Formula, Symmetry, Case, Method, Result
BSe, Fmm2, "free-standing 2D crystal, 1L nanosheet", HSE06+D3, cleavage energy 0.2 J/m²
Ca2CoNiN2, P42/mnm, -, DFT (PBEsol), electronic DOS in a window of about ±0.4 eV centered on the Fermi energy 0.467 states/eV per atom; spin polarization P close to the Fermi level -1.17 %; largest atomic spin magnetic moment 0.591 Bohr magnetons
Ag4TeSeS6, P1, -, DFT (r2SCAN), theoretical energy band gap 1.5 eV
Bi3AsSe3, P21/m, "(010) facet, 8.4 Å thick layer", DFT (r2SCAN), ionization potential (IP) 5.1 eV